Computed values

[ωB97M-V with measured sublimation enthalpies] reaction Mo(N(CH3)2)4(g) + 8 N2O(g) → Mo(s) + 8 CO(g) + 12 H2(g) + 10 N2(g) (remark: this method missed its lab check): heat of reaction at 298 K (ΔH) = -17.08 eV
[CCSD(T) with measured sublimation enthalpies and rev-vdW-DF2's formation energy of the solid] the reaction Ti(N(CH3)2)3Cp(g) + 1/2 [AlI3]2(g) + 7/2 H2(g) → TiAl(s) + CpH(g) + 3 HN(CH3)2(g) + 3 HI(g): heat of reaction at 298 K (ΔH) = 5.07 eV
[CCSD(T) with measured sublimation enthalpies and rev-vdW-DF2's formation energy of the solid] reaction NiCp2(g) + 2 SiH3Cl(g) → NiSi(s) + 2 CpH(g) + SiCl2(g) + 2 H2(g): heat of reaction at 298 K (ΔH) = 0.05 eV
[ωB97M(2) with measured sublimation enthalpies] overall reaction RuO4 (g) + 4SiH4 (g) → Ru (s) + 4SiH3OH (g) (remark: the same calculation in ωB97M-V missed its lab check): heat of reaction at 298 K (ΔH) = -10.09 eV
[ωB97M(2) with measured sublimation enthalpies and rev-vdW-DF2's formation energy of the solid] the reaction RhCp(CO)2(g) + 2 Al(CH3)2Cl(g) → RhAl(s) + Al(CH3)Cl2(g) + CpH(g) + 3/2 C2H2(g) + 2 CO(g) + 5/2 H2(g) (remark: the same calculation in ωB97M-V missed its lab check): heat of reaction at 298 K (ΔH) = 3.46 eV
[CCSD(T) with measured sublimation enthalpies and rev-vdW-DF2's formation energy of the solid] reaction 3/2 [RhCl3]2(g) + 7 SiH4(g) → Rh3Si4(s) + 3 SiHCl3(g) + 25/2 H2(g): heat of reaction at 298 K (ΔH) = -20.72 eV
[ωB97M(2) with measured sublimation enthalpies and rev-vdW-DF2's formation energy of the solid] reaction 1/2 [Cu(Me-amd)]2(g) + [AlCl3]2(g) + 5/2 H2(g) → CuAl2(s) + CH3CHNCH3(g) + HCN(g) + 6 HCl(g), Me-amd: N,N'-dimethylacetamidinate (remark: the same calculation in ωB97M-V missed its lab check): heat of reaction at 298 K (ΔH) = 8.39 eV
[ωB97M(2) with measured sublimation enthalpies and rev-vdW-DF2's formation energy of the solid] reaction Ir(Me-amd)(CO)2(g) + SiH2Cl2(g) → IrSi(s) + 1/2 CH3CHNCH3(g) + 1/2 CH3NCCH2(g) + CH2NH(g) + 2 CO(g) + 2 HCl(g), Me-amd: N,N'-dimethylacetamidinate (remark: the same calculation in ωB97M-V missed its lab check): heat of reaction at 298 K (ΔH) = 3.10 eV
[CCSD(T) with measured sublimation enthalpies and rev-vdW-DF2's formation energy of the solid] reaction 2 Ni(acac)2(g) + 1/2 Si2Cl6(g) + 7/2 H2(g) → Ni2Si(s) + 4 CH3C(O)CHCCH2(g) + 3 HCl(g) + 4 H2O(g), acac: acetylacetonate: heat of reaction at 298 K (ΔH) = 6.85 eV
[CCSD(T) with measured sublimation enthalpies and rev-vdW-DF2's formation energy of the solid] reaction TiBr4(g) + 8 SiH3Cl(g) → TiSi2(s) + 2 SiBr2(g) + 4 SiCl2(g) + 12 H2(g): heat of reaction at 298 K (ΔH) = 7.97 eV
[ωB97M-V with measured sublimation enthalpies and rev-vdW-DF2's formation energy of the solid] reaction ScCp3(g) + 63/5 Al(CH3)2Cl(g) → Al3Sc(s) + 33/10 AlCp(g) + 63/10 Al(CH3)Cl2(g) + 3/2 H2(g) + 87/5 CH3(g) (remark: this method missed its lab check): heat of reaction at 298 K (ΔH) = 36.04 eV
[ωB97M-V with measured sublimation enthalpies] reaction Rh(EtCp)(cod)(g) + 15 O2(g) → Rh(s) + 15 CO2(g) + 21/2 H2(g), cod: 1,5-cyclooctadiene (remark: this method missed its lab check): heat of reaction at 298 K (ΔH) = -61.33 eV
[ωB97M-V with measured sublimation enthalpies] the reaction Ir(MeCp)(cod)(g) + 75/2 O3(g) → Ir(s) + 14 CO2(g) + 75/2 O2(g) + 19/2 H2O(g), cod: 1,5-cyclooctadiene (remark: this method missed its lab check): heat of reaction at 298 K (ΔH) = -151.94 eV
[ωB97M-V with measured sublimation enthalpies and rev-vdW-DF2's formation energy of the solid] deposition of TaSi2(s) from TaCl5(g) and 9/2 Si2H6(g), releasing 5/2 SiCl2(g), 9/2 H2(g) and 9/2 SiH4(g) (remark: this method missed its lab check): heat of reaction at 298 K (ΔH) = 0.29 eV
[CCSD(T) with measured sublimation enthalpies and rev-vdW-DF2's formation energy of the solid] reaction Ru(dmbd)(CO)3(g) + 6 Al(CH3)3(g) → RuAl6(s) + dmbd(g) + 3 CO(g) + 18 CH3(g), dmbd: 2,3-dimethylbutadiene: heat of reaction at 298 K (ΔH) = 30.07 eV
[ωB97M-V with measured sublimation enthalpies and rev-vdW-DF2's formation energy of the solid] reaction MoCl5(g) + 13/8 Si2H6(g) → MoSi2(s) + 5/4 SiCl4(g) + 39/8 H2(g), per MoCl5 consumed (remark: this method missed its lab check): heat of reaction at 298 K (ΔH) = -7.16 eV